Simulation summary

[DD-r²SCAN] 3C-SiC (space group F-43m), vacancy of C, net spin 0 μB at charge +2 and 1 μB at charge +1 (remark: such values missed their lab check): photoluminescence linewidth at 0 K for recombination of a valence-band hole with the defect in charge state +1 = 0.43 eV
[r²SCAN on r²SCAN+rVV10 geometries] clean C54 TiSi2(001) surface, C atom (bonded to 3 H and C; one of 3 alike) of intact adsorbed SiH3(NiPr2), 0.64 nm⁻² coverage (remark: the thin slab distorts; the surface is metastable, as it has a lower form; a bond of the surface opens; the hole is probably overscreened in this small cell; a charge-transfer final state, so the main line may lie higher): Bader atomic charge q(C) in the core-hole final state, hole charge counted = -1.11 e, screening electrons gained by the adsorbate with the core hole (Bader count, which overstates charge transfer) = 0.43
[r²SCAN+rVV10] 2-QL Al2Te3 film (α-In2Se3 prototype) with AbBcA–BaCcB stacking and an octahedral–octahedral interface, stacking order: bottom → top, anions: uppercase (remark: not checked against measurements): computed energy gap = 1.1 eV
[r²SCAN with a full core hole] amorphous gallium zinc oxide with an atomic Ga:Zn ratio of 1:2, O atom (neighbours Zn at 1.88 Å (which has 4 O), Zn at 1.89 Å (3 O), Zn at 1.91 Å (4 O); 3.21 Å from the defect) at an O vacancy (charge 0; the missing O was bonded to 1 Ga and 3 Zn; nearest metals Zn at 1.6 Å, Zn at 1.7 Å, Ga at 1.8 Å, Zn at 2.3 Å and Zn at 3.5 Å), convolved with a 1 eV broadening function, energies calibrated on the observed peak of ZnO (remark: such values missed their lab check; a learned potential made the glass): O K-edge onset energy (σ = 0.25 Mb) = 531.73 eV, O K-edge XAS centroid (528–548 eV) = 538.77 eV, O K-edge NEXAFS peak position (1st of 4) = 533.3 eV, O K-edge XAS peak position (peak 2 of 4) = 536.6 eV, O K-edge XANES peak position (peak 3 of 4) = 538.8 eV, O K-edge XAS peak position (4th of 4 peaks) = 542.6 eV